Simulation summary

L12 MnPd3 (Pm-3m), (111) surface, 6.7 Å film; DFT (PBEsol); workfunction 5.02 eV
lithium calcium zirconium arsenide Li2CaZrAs4 (P4mm), neutral As-on-Li antisite (AsLi), 32-atom cell, from the pure elements; DFT (r2SCAN); ΔE_f 1.60 eV
intermetallic SrHgSn (11-20) (P63mc), 7.4 Å film; DFT (PBEsol); workfunction 3.74 eV
intermetallic MoPt3Ni3 (0001) (P63/m), 8.6 Å film; hybrid DFT (HSE06) (remark: doubtful: it includes the strain energy of another functional's geometry); surface energy σ 1.94 J m-2
cotunnite PbCl2 (Pnma); DFT (r2SCAN); ΔH_f -1.37 eV atom⁻¹ [measured: formation enthalpy = -359.4 kJ/mol (298 K)]
sodium thallium oxide NaTlO2 (I41/amd), (101) face, 8.5 Å film; DFT (r2SCAN); calculated direct band gap 1.585 eV
chalcopyrite SnCdAs2; PBEsol+D3(BJ)+U; atomic volume 27.2 Å³ per atom
orthorhombic perovskite ZnGeO3; PET-OMAD-S (machine-learned potential); atomic volume 9.3 Å³ per atom
ilmenite-type MgSiO3, Hf replacing Mg (HfMg), 1 in 14; DFT (r2SCAN) (remark: doubtful: differences from other cells or methods may come from unequal k-meshes, smearings or other settings); largest atomic spin magnetic moment 0.819 Bohr magnetons
ordered LaSe0.75S1.25 (P1); DFT (PBEsol) (remark: doubtful: the gap is so narrow that the bands may be crossed or inverted); calculated electronic band gap 0.02 eV
ordered Rb₀.₅K₀.₅TlCl₂ (P2/m), neutral K antisite on the Rb site, 32-atom cell; DFT (r2SCAN); calculated maximum gap around the Fermi energy 4.029 eV; calculated HOMO-LUMO gap 4.029 eV
copper tin antimonide CuSnSb2 (I-42d), (110) face, 6.5 Å film; r2SCAN+SOC; surface energy σ 0.58 J m-2
yttrium scandium aluminum nitride YSc4AlN6 (C2/m), (100) face, 4.7 Å film; DFT (LDA); workfunction 3.45 eV
rhombohedral BiBaO3 (R-3); vdW-DF-C09; electronic DOS in a window of about ±0.4 eV centered on the Fermi energy 0.120 states/eV per atom
Au3TaSe4 (P-43m), V substituting for Ta, 1 in 4; hybrid DFT (HSE06) (remark: doubtful: it includes the strain energy of another functional's geometry); substitution energy E_sub 0.79 eV
iron arsenide Fe3As (P63/mmc), (0001) face, 8.4 Å film; r2SCAN+rVV10; electronic DOS in a window of about ±0.2 eV centered on the Fermi energy 0.706 states/eV per atom; spin polarisation near the Fermi level -34.47 %; largest atomic spin magnetic moment 2.971 Bohr magnetons